DFT results

Formula & Symmetry & Case & Method & Mean lattice thermal conductivity at 300 K by the Boltzmann equation in a learned potential [W/(m K)] & Lattice thermal conductivity in its best direction at 300 K by the Boltzmann equation in a learned potential [W/(m K)] & Lattice thermal conductivity in its worst direction at 300 K by the Boltzmann equation in a learned potential [W/(m K)] & Ratio of the best direction's lattice thermal conductivity to the worst's at 300 K by the Boltzmann equation in a learned potential & Mean lattice thermal conductivity with one isotope of each element at 300 K by the Boltzmann equation in a learned potential [W/(m K)] & Mean width of the phonons, as a share of their frequency, at 300 K by the Boltzmann equation in a learned potential [%] \\
\hline
RbLa2AuTe4 & Cmcm & temperature: 300 & Boltzmann equation in PET-MAD, on a structure that the potential relaxed and DFT didn't & 0.49 & 0.75 & 0.36 & 2.09 & 0.49 & 5.3 \\